Simulation summary

* SnSe(100) [Pnma] covered by trigonal Mg3Sb2(10-11): r2SCAN+rVV10 separation work 0.504 J/m², shortest distance across the interface 2.64 Å, interface dipole (ID) -0.0607 eV
* W(110) [Im-3m] covered by cubic Mo(110): r2SCAN+rVV10 separation work 7.22 J/m², shortest distance across the interface 2.72 Å, work function of the film minus that of the substrate -0.316 eV
* trigonal CaO2H2(0001) covered by cubic Au(111): r2SCAN+rVV10 (remark: this method failed a lab check: work of separation) separation work 0.428 J/m²
* TiSi2(010) [Fddd] covered by orthorhombic PdGe(101): r2SCAN+rVV10 separation work 2.58 J/m², shortest distance across the interface 2.34 Å, work function of the film minus that of the substrate 0.544 eV
* rhombohedral RbYS2(10-14) covered by cubic InP(110): r2SCAN+rVV10 separation work 0.586 J/m², shortest distance across the interface 2.63 Å, interface dipole (ID) 1.35 eV
* tetragonal AlInP2(100) [zincblende (110)] covered by tetragonal GeO2(110): r2SCAN+rVV10 separation work 1.09 J/m², shortest distance across the interface 1.72 Å, interface dipole (ID) 1.27 eV
* tetragonal CuAlSe2(101) covered by orthorhombic LaLuO3(001): r2SCAN+rVV10 separation work 1.59 J/m², shortest distance across the interface 1.73 Å, interface dipole (ID) -2.07 eV
* monoclinic V2Se9(110) covered by cubic ZnSe(110): r2SCAN+rVV10 separation work 0.294 J/m², shortest distance across the interface 2.44 Å, interface dipole (ID) 0.384 eV
* cubic AlSb(111)A covered by hexagonal Ni3N(0001), lattice match 3: r2SCAN+rVV10 (remark: this method failed a lab check: work of separation) separation work 2.50 J/m²
* Fm-3m NiSi2(110) on Fddd InOF(100): r2SCAN+rVV10 (remark: this method failed a lab check: work of separation) separation work 1.45 J/m²
* cubic SrCl2(111) covered by tetragonal Mo3B2(110): r2SCAN+rVV10 (remark: this method failed a lab check: work of separation) separation work 0.895 J/m²
* tetragonal SnO2(110) covered by rhombohedral Ni3Se2(10-11): r2SCAN+rVV10 (remark: this method failed a lab check: work of separation) separation work 0.837 J/m²
* Re(0001)–WC-ended ζ-Fe2N-type W2C(110) interface: r2SCAN+rVV10 ideal work of separation (W_sep) 5.23 J/m², adhesion energy Wad (capped at twice the metal's surface energy) 5.23 J/m², equilibrium contact angle 50.9 degrees, interfacial separation 1.41 Å
* cubic LaTe(100) covered by trigonal TiTe2(0001): r2SCAN+rVV10 separation work 1.12 J/m², shortest distance across the interface 3.15 Å, work function of the film minus that of the substrate 2.24 eV
* V(110) on Sc2O3(110) (bixbyite structure): r2SCAN+rVV10 (remark: this method failed a lab check: a work of adhesion's change between two substrates) ideal work of separation (W_sep) 2.00 J/m², adhesion energy Wad (capped at twice the metal's surface energy) 2.00 J/m², equilibrium contact angle 108 degrees
* tetragonal Bi2O2Se(112) covered by hexagonal BeO(10-10): r2SCAN+rVV10 separation work 0.484 J/m², shortest distance across the interface 1.77 Å, interface dipole (ID) 0.287 eV
* Fm-3m Al(100) on Fm-3m LiI(100): r2SCAN+rVV10 (remark: this method failed a lab check: work of separation) separation work 0.262 J/m²
* I41/amd TaBO4(110) on P42/mnm TiO2(101): r2SCAN+rVV10 separation work 2.23 J/m², shortest distance across the interface 1.85 Å, interface dipole (ID) 1.34 eV
* Fm-3m LiBr(100) on P-3m1 AgScSe2(10-12): r2SCAN+rVV10 separation work 0.480 J/m², shortest distance across the interface 2.65 Å, interface dipole (ID) -0.223 eV
* tetragonal KInTe2(110) covered by cubic Pt(111): r2SCAN+rVV10 (remark: this method failed a lab check: work of separation) separation work 0.722 J/m²
* cubic Bi12GeO20(100) covered by cubic LiF(100), lattice match 2: r2SCAN+rVV10 separation work 0.412 J/m², shortest distance across the interface 1.92 Å, interface dipole (ID) -0.168 eV
* cubic KF(100) covered by cubic CaF2(110): r2SCAN+rVV10 separation work 0.772 J/m², shortest distance across the interface 2.36 Å, interface dipole (ID) 1.43 eV
* tetragonal InPS4(100) covered by cubic SrF2(111): r2SCAN+rVV10 separation work 0.180 J/m², shortest distance across the interface 2.99 Å, interface dipole (ID) 0.0292 eV
* rhombohedral PdCoO2(0001) covered by hexagonal Ti(0001), lattice match 2: r2SCAN+rVV10 separation work 6.50 J/m², shortest distance across the interface 2.32 Å, work function of the film minus that of the substrate 0.169 eV
* Pm-3m TbHg(100) on Fm-3m LiCl(100): r2SCAN+rVV10 (remark: this method failed a lab check: work of separation) separation work 0.941 J/m²
* Pm-3m Sr3SnO(100) on Immm Nb3B4(001): r2SCAN+rVV10 separation work 1.98 J/m², shortest distance across the interface 2.82 Å, work function of the film minus that of the substrate -0.645 eV
* cubic V3Ge(100) covered by cubic NbN(100): r2SCAN+rVV10 separation work 2.96 J/m², shortest distance across the interface 1.94 Å, work function of the film minus that of the substrate -0.395 eV
* I-42d CuAlSe2(103) on I-42d CuInSe2(103): r2SCAN+rVV10 separation work 1.50 J/m², shortest distance across the interface 2.40 Å, interface dipole (ID) 0.00197 eV
* monoclinic In2Si2O7(010) covered by tetragonal IrO2(110): r2SCAN+rVV10 (remark: this method failed a lab check: work of separation) separation work 1.02 J/m²
* I41/amd TiO2(101) on R3m GeTe(11-20): r2SCAN+rVV10 separation work 0.344 J/m², shortest distance across the interface 1.98 Å, interface dipole (ID) 0.228 eV
* TiN(001) on Ta2O5(100) (B-type pentoxide structure): r2SCAN+rVV10 (remark: this method failed a lab check: a work of adhesion's change between two substrates) ideal work of separation (W_sep) 1.04 J/m², adhesion energy Wad (capped at twice the metal's surface energy) 1.04 J/m², equilibrium contact angle 115 degrees
* Cu(111)–anti-CdI2-type Ta2C(01−12) interface: r2SCAN+rVV10 ideal work of separation (W_sep) 3.44 J/m², adhesion energy Wad (capped at twice the metal's surface energy) 3.44 J/m², equilibrium contact angle 31.3 degrees, interfacial separation 1.80 Å